First-principles data

Q: What does SevenNet-0 (machine-learned potential) give for Mg$_2$KAlTe$_4$ [I$\bar{4}$2m] (remark: doubtful: it relaxed to a cell whose proportions differ from the given one's by over 8%)?
A: The arithmetic mean of the Voigt and Reuss shear moduli is 4.98 GPa, the Young's modulus (Voigt–Reuss–Hill average) is 14.05 GPa, the elastic stiffness constant C$_{11}$ is 43.81 GPa, the elastic stiffness constant C$_{12}$ is 26.96 GPa, the elastic stiffness constant C$_{13}$ is 24.19 GPa and the elastic stiffness constant C$_{33}$ is 24.02 GPa.

Q: What does r2SCAN meta-GGA give for Ba$_4$Al$_6$O$_{12}$S [I$\bar{4}$3m]?
A: The arithmetic mean of the Voigt and Reuss shear moduli is 39.80 GPa, the Young's modulus (Voigt–Reuss–Hill average) is 103.8 GPa, the elastic stiffness constant C$_{11}$ is 127.2 GPa, the elastic stiffness constant C$_{12}$ is 68.89 GPa and the elastic stiffness constant C$_{44}$ is 49.01 GPa.

Task: estimate the PET-OMat-S+D3(BJ) (machine-learned potential) result for Na$_2$LiCu$_3$C$_6$ [R32].
Answer: arithmetic mean of the Voigt and Reuss shear moduli 19.13 GPa, Young's modulus (Voigt–Reuss–Hill average) 49.43 GPa, elastic stiffness constant C$_{11}$ 37.90 GPa, elastic stiffness constant C$_{12}$ 20.68 GPa, elastic stiffness constant C$_{13}$ -6.64 GPa and elastic stiffness constant C$_{33}$ 384.6 GPa

Task: estimate the MACE-MPA-0 (machine-learned potential) result for HfZr$_2$GeO$_8$ [Cmmm].
Answer: arithmetic mean of the Voigt and Reuss shear moduli 86.98 GPa, Young's modulus (Voigt–Reuss–Hill average) 225.6 GPa, Voigt-Reuss-Hill Poisson ratio ν$_{VRH}$ 0.297, speed of sound (longitudinal, polycrystalline) 6.894 km/s, polycrystalline transverse sound velocity 3.706 km/s and θ$_D$ from elastic constants 534.1 K

Task: estimate the PET-OMat-S (machine-learned potential) result for NbIr2Co [Amm2].
Answer: arithmetic mean of the Voigt and Reuss shear moduli 140.6 GPa, Young's modulus (Voigt–Reuss–Hill average) 360.8 GPa, relative energy vs. the Cmcm polymorph 11.14 meV per atom, Voigt-Reuss-Hill Poisson ratio ν$_{VRH}$ 0.283, speed of sound (longitudinal, polycrystalline) 5.467 km/s and polycrystalline transverse sound velocity 3.006 km/s

Task: estimate the GGA-PBEsol result for MgCaLi₂I₆ [R3].
Answer: arithmetic mean of the Voigt and Reuss shear moduli 10.74 GPa, Young's modulus (Voigt–Reuss–Hill average) 27.71 GPa, elastic stiffness constant C$_{11}$ 34.54 GPa, elastic stiffness constant C$_{12}$ 14.23 GPa and elastic stiffness constant C$_{13}$ 15.57 GPa

Task: estimate the rev-vdW-DF2 result for CdI2-type NiO$_2$ (relaxed from P$\bar{3}$m1).
Answer: arithmetic mean of the Voigt and Reuss shear moduli 45.19 GPa, Young's modulus (Voigt–Reuss–Hill average) 112.4 GPa, elastic stiffness constant C$_{11}$ 343.0 GPa, elastic stiffness constant C$_{12}$ 84.98 GPa and elastic stiffness constant C$_{13}$ 21.22 GPa

Q: What does r2SCAN meta-GGA give for post-perovskite CaPtO$_3$?
A: The arithmetic mean of the Voigt and Reuss shear moduli is 80.11 GPa, the Young's modulus (Voigt–Reuss–Hill average) is 207.7 GPa, the Voigt-Reuss-Hill Poisson ratio ν$_{VRH}$ is 0.296, the speed of sound (longitudinal, polycrystalline) is 5.822 km/s and the polycrystalline transverse sound velocity is 3.132 km/s.

Q: What does PET-OMat-S (machine-learned potential) give for MgCdCo$_2$O$_4$ [Cmmm]?
A: The arithmetic mean of the Voigt and Reuss shear moduli is 61.84 GPa, the Young's modulus (Voigt–Reuss–Hill average) is 163.3 GPa, the Voigt-Reuss-Hill Poisson ratio ν$_{VRH}$ is 0.320, the speed of sound (longitudinal, polycrystalline) is 6.172 km/s, the polycrystalline transverse sound velocity is 3.175 km/s and the θ$_D$ from elastic constants is 479.2 K.

Q: What does SevenNet-l3i5 (machine-learned potential) give for PbTaNO$_2$ [P4/mmm] (same cell size and shape as BaTaNO$_2$)?
A: The arithmetic mean of the Voigt and Reuss shear moduli is 92.06 GPa, the Young's modulus (Voigt–Reuss–Hill average) is 233.7 GPa, the elastic stiffness constant C$_{11}$ is 293.0 GPa, the elastic stiffness constant C$_{12}$ is 91.06 GPa, the elastic stiffness constant C$_{13}$ is 95.69 GPa and the elastic stiffness constant C$_{33}$ is 377.2 GPa.

Task: estimate the SevenNet-l3i5 (machine-learned potential) result for CdMnSSe [Pmm2].
Answer: arithmetic mean of the Voigt and Reuss shear moduli 12.42 GPa, Young's modulus (Voigt–Reuss–Hill average) 34.30 GPa, Voigt-Reuss-Hill Poisson ratio ν$_{VRH}$ 0.381, speed of sound (longitudinal, polycrystalline) 3.810 km/s, polycrystalline transverse sound velocity 1.672 km/s and θ$_D$ from elastic constants 189.7 K

Q: What does GGA-PBEsol give for Ba$_3$Mg$_2$Cu$_2$Sb$_4$ [P$\bar{3}$m1]?
A: The arithmetic mean of the Voigt and Reuss shear moduli is 29.32 GPa, the Young's modulus (Voigt–Reuss–Hill average) is 72.29 GPa, the elastic stiffness constant C$_{11}$ is 90.00 GPa, the elastic stiffness constant C$_{12}$ is 29.46 GPa and the elastic stiffness constant C$_{13}$ is 25.53 GPa.